Calculated properties

Compound & Space group & Case & Functional & ΔE vs. the undeformed cell [meV atom⁻¹] & Shear stress [GPa] \\
\hline
Al2NiPt & P4/mmm, No. 123 & [100], [001] shear strain component = +4.5% & PET-OMat-S (machine-learned potential) & 7.964 & 4.196 \\